Simulation summary

crystal & space group & system & functional & remark & result \\
\hline
forsterite (Mg$_{2}$SiO$_{4}$) & - & -0.8% uniaxial strain along [100] & SevenNet-0 (machine-learned potential) & - & ΔE vs. the undeformed cell 0.314 meV per atom; uniaxial normal stress (compression negative) -1.179 GPa \\
HfSiC$_{2}$ & P6$_{3}$mc & -1.5% biaxial strain in the (0001) plane & DFT (PBEsol) & - & ΔE vs. the undeformed cell 5.331 meV per atom; mean in-plane stress (negative in compression) -4.402 GPa \\
Nb$_{8}$Ni$_{2}$SnSi & P422 & +0.75% biaxial strain in the (110) plane & PET-MAD-S 1.6 (machine-learned potential) & - & ΔE vs. the undeformed cell 1.585 meV per atom; mean in-plane stress (negative in compression) 1.999 GPa \\
MgCd5S3Te3 & Pm & +2.4% biaxial strain in the (001) plane & DFT (PBE) & doubtful & ΔE vs. the undeformed cell 7.676 meV per atom \\
HfTa$_{2}$C$_{2}$Si & P3m1 & +4.5% shear strain between [0001] and [1-100] & PET-OMat-S (machine-learned potential) & - & ΔE vs. the undeformed cell 4.878 meV per atom; τ$_{shear}$ 3.230 GPa \\
CdI2-type SnSe$_{2}$ & - & -1% biaxial strain in the (0001) plane & MACE-MPA-0+D3(BJ) (machine-learned potential) & - & ΔE vs. the undeformed cell 1.936 meV per atom; mean in-plane stress (negative in compression) -1.228 GPa \\
D022 NbAl$_{3}$ & I4/mmm & +3.6% uniaxial strain along [001], other dimensions held & SevenNet-0 (machine-learned potential) & - & ΔE vs. the undeformed cell 10.70 meV per atom; uniaxial normal stress (compression negative) 5.772 GPa \\
WMoS4 & P-3m1 & +0.5% biaxial strain in the (0001) plane & MACE-MPA-0+D3(BJ) (machine-learned potential) & - & ΔE vs. the undeformed cell 0.940 meV per atom; mean in-plane stress (negative in compression) 1.664 GPa \\
zinc-blende CdTe & - & +1% biaxial strain in the (110) plane & TPSS & - & ΔE vs. the undeformed cell 1.332 meV per atom; mean in-plane stress (negative in compression) 0.594 GPa \\
Ga$_{7}$As$_{6}$Sb & I$\bar{4}$m2 & -0.8% biaxial strain in the (001) plane & PET-OMat-S (machine-learned potential) & - & ΔE vs. the undeformed cell 0.958 meV per atom; mean in-plane stress (negative in compression) -0.785 GPa \\
PtAgCu$_{2}$ & R$\bar{3}$m & +1.6% uniaxial strain along [0001] & DFT (PBE) & doubtful & ΔE vs. the undeformed cell 2.060 meV per atom \\
TlCl & Cmcm & -0.5% biaxial strain in the (100) plane & PET-OMat-S (machine-learned potential) & - & ΔE vs. the undeformed cell 0.092 meV per atom; mean in-plane stress (negative in compression) -0.093 GPa \\
ordered Fe$_{3}$Ge$_{0.5}$Si$_{0.5}$ & P4/mmm & -2% biaxial strain in the (001) plane & SevenNet-0 (machine-learned potential) & - & ΔE vs. the undeformed cell 4.642 meV per atom; mean in-plane stress (negative in compression) -3.286 GPa \\
In4Ga3AlN8 & Pm & +4.5% shear strain between [001] and [010] & PET-OMat-S+D3(BJ) (machine-learned potential) & - & ΔE vs. the undeformed cell 5.489 meV per atom; τ$_{shear}$ 2.866 GPa \\
GeSiO4 & P2 & -1.5% uniaxial strain along [001], other dimensions held & PET-OMAD-S (machine-learned potential) & - & ΔE vs. the undeformed cell 0.548 meV per atom; uniaxial normal stress (compression negative) -0.924 GPa \\
FePtNi & P3m1 & +1.6% biaxial strain in the (11-20) plane, other dimensions held & EAM (force field) & - & ΔE vs. the undeformed cell 6.842 meV per atom; mean in-plane stress (negative in compression) 5.472 GPa \\
PtNiAl$_{2}$ & Pmn2$_{1}$ & -4.5% uniaxial strain along [010], other dimensions held & PET-MAD-S 1.6 (machine-learned potential) & - & ΔE vs. the undeformed cell 14.35 meV per atom; uniaxial normal stress (compression negative) -7.066 GPa \\
ordered Zr$_{0.5}$Ti$_{0.5}$O$_{2}$ & Pmma & -4.5% biaxial strain in the (001) plane, other dimensions held & DFT (PBEsol) & - & ΔE vs. the undeformed cell 84.98 meV per atom; mean in-plane stress (negative in compression) -25.88 GPa \\
GaAlN2 & P3m1 & -1.5% biaxial strain in the (0001) plane & PET-MAD-S 1.6 (machine-learned potential) & - & ΔE vs. the undeformed cell 6.942 meV per atom; mean in-plane stress (negative in compression) -7.020 GPa \\
ordered Sn$_{0.5}$Ge$_{0.5}$ & Pmm2 & -2% uniaxial strain along [010] & GFN1-xTB (tight binding) & - & ΔE vs. the undeformed cell 1.935 meV per atom; uniaxial normal stress (compression negative) -1.169 GPa \\
Ca3WO6 & R-3 & -2% biaxial strain in the (0001) plane & DFT (PBEsol) & - & ΔE vs. the undeformed cell 6.769 meV per atom; mean in-plane stress (negative in compression) -3.701 GPa \\
ordered InP$_{0.5}$Sb$_{0.5}$ & P3m1 & +1.5% uniaxial strain along [0001] & SevenNet-l3i5 (machine-learned potential) & - & ΔE vs. the undeformed cell 1.472 meV per atom; uniaxial normal stress (compression negative) 1.003 GPa \\
ReO3-type AlF$_{3}$ & - & -3% biaxial strain in the (001) plane & DFT (PBEsol) & - & ΔE vs. the undeformed cell 26.75 meV per atom; mean in-plane stress (negative in compression) -12.15 GPa \\
rock-salt SnAs & - & +1.2% shear strain between [110] and [001] & CHGNet 0.3.0 (machine-learned potential) & - & ΔE vs. the undeformed cell 0.013 meV per atom; τ$_{shear}$ 0.013 GPa \\
CdCu$_{3}$O$_{4}$ & Pm & +3.6% biaxial strain in the (001) plane & DFT (PBE) & doubtful: it includes the strain energy of another functional's geometry & ΔE vs. the undeformed cell -1.317 meV per atom \\
WMoS$_{2}$Se$_{2}$ & P3m1 & -1% uniaxial strain along [11-20] & PBE+D3(BJ) & - & ΔE vs. the undeformed cell 1.256 meV per atom; uniaxial normal stress (compression negative) -2.120 GPa \\
TaMoGeSi$_{3}$ & Amm2 & +0.75% biaxial strain in the (001) plane & PET-OMAD-S (machine-learned potential) & - & ΔE vs. the undeformed cell 1.826 meV per atom; mean in-plane stress (negative in compression) 2.711 GPa \\
ordered TiSe$_{0.25}$S$_{1.75}$ & - & two-dimensional crystal, +0.75% uniaxial strain along a shortest lattice vector & MACE-MPA-0 (machine-learned potential) & - & ΔE vs. the undeformed cell 0.481 meV per atom; 2D uniaxial stress σ (positive in tension) 0.597 N/m \\
Hf$_{2}$Au & I4/mmm & +3% biaxial strain in the (001) plane & PET-OMat-S (machine-learned potential) & - & ΔE vs. the undeformed cell 12.88 meV per atom; mean in-plane stress (negative in compression) 3.187 GPa \\
Cd$_{3}$Hg$_{2}$Zn$_{2}$Te$_{7}$ & R3m & +1.5% biaxial strain in the (0001) plane & CHGNet 0.3.0 (machine-learned potential) & - & ΔE vs. the undeformed cell 0.689 meV per atom; mean in-plane stress (negative in compression) 0.221 GPa \\
Mo$_{4}$SSe$_{5}$Te$_{2}$ & P3m1 & +1.6% biaxial strain in the (0001) plane & PBE+D3(BJ) & - & ΔE vs. the undeformed cell 6.246 meV per atom; mean in-plane stress (negative in compression) 3.173 GPa \\
B-α CsSnI$_{3}$ & - & +2.4% uniaxial strain along [111], other dimensions held & DFT (r2SCAN) & doubtful & ΔE vs. the undeformed cell 2.049 meV per atom \\